Computed values

Task: estimate the binary-encounter-Bethe (BEB) theory on Hartree-Fock orbitals with an ωB97M-V threshold result for gaseous In(OH) (name: hydroxoindium) (remark: not checked against measurements).
Answer: electron-impact ionization rate coefficient (Maxwellian electrons, kT = 2 eV) 2.7e-16 m³/s, electron-impact ionization rate coefficient (Maxwellian electrons, kT = 3 eV) 1.8e-15 m³/s, electron-impact ionization rate coefficient (Maxwellian electrons, kT = 5 eV) 9.9e-15 m³/s and electron-impact ionization rate coefficient (Maxwellian electrons, kT = 10 eV) 4.5e-14 m³/s